Calculated properties

| crystal | system | theory | remark | oxygen-17 quadrupolar coupling C_Q [MHz] |
|---|---|---|---|---|
| amorphous-phase InGaZnO4 | O atom (bonded to 2 In, 1 Ga and 1 Zn; 3.80 Å from the defect) at an O vacancy holding two H (charge 0; as two H on metals; the missing O was bonded to 1 In, 1 Ga and 1 Zn; nearest metals Ga at 1.8 Å, Zn at 2.2 Å, In at 2.3 Å, Zn at 2.8 Å and Ga at 3.6 Å) | LAK on r2SCAN geometries | such values missed their lab check; a learned potential made the glass; includes a lasting rearrangement of the glass | -3.09 |